Simulation summary

| Compound | Space group | Method | Remark | Computed E_onset − E_g [eV] | Photon energy at which the direct absorption coefficient reaches 10 μm⁻¹ [eV] | Direct absorption coefficient at 589 nm [per μm] | Limiting efficiency of a 0.5-micrometre-thick solar cell based on the direct absorption spectrum [%] |
|---|---|---|---|---|---|---|---|
| monoclinic ClPSe | #12 | r²SCAN+rVV10 shifted to the HSE06 gap | - | 0.35 | 3.63 | 0.00 | 5.1 |
| trigonal O6OsScSr | #149 | r²SCAN shifted to the HSE06 gap | - | 0.15 | 1.41 | 0.00 | 17.8 |
| trigonal KPb2RbSb2 | #156 | r²SCAN+rVV10 shifted to the HSE06 gap | - | 0.18 | 1.51 | 36 | 17.7 |
| Fr2NiVS4 | Fddd | r²SCAN+rVV10 shifted to the HSE06 gap | - | 0.04 | 2.86 | 7.9 | 19.5 |
| trigonal HPaRhSb | #156 | r²SCAN shifted to the HSE06 gap with spin–orbit coupling | - | 0.24 | 0.77 | 61 | 8.3 |
| monoclinic Ce2Li3ScSe6 | #12 | r²SCAN shifted to the HSE06 gap | - | 0.57 | 4.85 | 0.00 | 3.2 |
| monoclinic AgO8TeZr2 | #12 | r²SCAN shifted to the HSE06 gap | - | 0.17 | 2.27 | 0.00 | 15.7 |
| triclinic BrCl6MoRb2 | #1 | r²SCAN+U+rVV10 shifted to the HSE06 gap | - | 0.01 | 1.18 | 9.5 | 27.4 |
| monoclinic BrCaO2Pu | #11 | r²SCAN shifted to the HSE06 gap | - | 0.05 | 2.67 | 0.00 | 10.3 |
| monoclinic Ag2Cs2PaSe4 | #12 | r²SCAN+rVV10 shifted to the HSE06 gap | - | 0.39 | 3.76 | 0.41 | 9.3 |
| monoclinic Er2Se6Tl3Y | #12 | r²SCAN+rVV10 shifted to the HSE06 gap | 4f levels left out | 1.29 | 3.42 | 0.00 | 3.0 |
| Na3Ba3Sb2As | P-62m | r²SCAN+rVV10 shifted to the HSE06 gap | - | 0.20 | 2.00 | 10 | 27.6 |
| tetragonal Cs2Ga3 | #139 | r²SCAN shifted to the HSE06 gap | - | 0.82 | 1.24 | 58 | 0.5 |
| orthorhombic HgK2Se2SnTe2 | #42 | r²SCAN+rVV10 shifted to the HSE06 gap | - | 0.24 | 2.51 | 6.1 | 23.6 |
| tetragonal BaLi2O7Pu2 | #139 | r²SCAN shifted to the HSE06 gap | - | 0.23 | 3.62 | 0.00 | 6.7 |
| triclinic CsI6In2Pu | #1 | r²SCAN+rVV10 shifted to the HSE06 gap | - | 0.22 | 3.97 | 1.4 | 16.4 |